First-principles data

DFT (r2SCAN) gives Ru at an Al site of the [1-10] Σ9 (221) symmetric tilt grain boundary in RuAl with the CsCl structure (occupying an Al lattice site 2.6 Å away from the interface plane, one antisite in 0.80 nm²) (remark: not checked against measurements) a segregation energy from a substitutional site in bulk RuAl (negative if bound) of 0.15 eV.